Simulation summary

low-density amorphous structure of InGaZnO4 at 5.24 grams per cubic centimetre, O atom (bonded to 2 Ga and 1 Zn; 2.87 Å from the defect) at an O vacancy holding one H (charge -1; as H on metal; the missing O was bonded to 1 Ga and 2 Zn; nearest metals Zn at 1.3 Å, Zn at 1.6 Å, Ga at 1.7 Å, In at 3.1 Å and Zn at 3.5 Å) / HSE06 on r²SCAN geometries (remark: such values missed their lab check; a learned potential made the glass; metals trap two of the electrons, and in HSE06 such forms are almost never as stable as charge +1) / ¹⁷O quadrupolar coupling constant C_Q: 5.31 MHz